Simulation summary

We ran r²SCAN on Rb2Be2BrCl5 (space group Cm, no. 8) and found that its volume is 28.1 A^3/atom.
When Li2CdSnS3Se (space group Cm, no. 8) is calculated with vdW-DF3-opt1, the volume is 22.9 A^3/atom.
When ZrSe2 (space group R-3m) (at 3 GPa) is calculated with r²SCAN+rVV10, the volume is 24.5 A^3/atom.
We ran r²SCAN on Cd4S3Se (space group Cm, no. 8) and found that its volume is 26.2 A^3/atom.
When Zn3CdSSeTe2 (space group Cm, no. 8) is calculated with revPBE0, the volume is 27.0 A^3/atom.
When Ta3Pb (space group P4/mmm, no. 123) is calculated with HISS, the volume is 19.0 A^3/atom.
We ran GGA-PBEsol on Na5CuSbAs (space group R3m, no. 160) and found that its volume is 24.2 A^3/atom.
When K2PoI6 (space group I4/m, no. 87) is calculated with r²SCAN, the volume is 44.7 A^3/atom.
We ran HSE06+D3(BJ) on Hf3SSe4Te (space group P3m1) (-0.5% uniaxial strain along [11-20]) and found that its volume is 23.9 A^3/atom.
We ran GFN1-xTB (tight binding) on Ga5AlN6 (space group Cmmm) (+2% biaxial strain in the (001) plane) and found that its volume is 11.2 A^3/atom.
When Rb3AuCl2 (space group Immm, no. 71) is calculated with vdW-DF2, the volume is 39.6 A^3/atom.
When YScO3 (space group Imma, no. 74) (15 GPa) is calculated with GGA-PBEsol, the volume is 11.4 A^3/atom.
We ran SevenNet-0+D3(BJ) (machine-learned potential) on Rb2LiRhBr6 (space group P-3m1, no. 164) (uniaxial strain ∥ [11-20]: +3%) and found that its volume is 29.0 A^3/atom.
When Ba4LiZn (space group P4/mmm) is calculated with r²SCAN, the volume is 47.1 A^3/atom.
We ran GGA-PBEsol on ScAu2Si2 (space group I4/mmm, no. 139) and found that its volume is 17.3 A^3/atom.
We ran PET-OMAD-S+D3(BJ) (machine-learned potential) on ZnSiN2 (space group R3m) (at 10 GPa) and found that its volume is 9.8 A^3/atom.